Compound, Symmetry, System, Theory, Relaxation volume change ΔV_rel on pairing [Å^3], Greatest distance moved by a host atom [Å], C QTAIM charge (lower of 2 unique values) [e], Higher of the 2 distinct C Bader charges [e], Shorter of the 2 distinct C–Si nearest-neighbour distances [Å], Nearest-neighbor C–Si distance (larger of 2 distinct values) [Å]
orthorhombic NiSi, "Pnma, orthorhombic", "pair of carbon atoms substituting for nickel in off-center positions, MnP type structure, 96-site supercell, 1.56 Å apart, on lattice sites 2.65 Å apart, sharing no host neighbours, one C beside 3 Si, one C beside 3 Si and 1 Ni", r2SCAN meta-GGA, -0.5, 0.44, -1.91, -1.87, 1.89, 1.93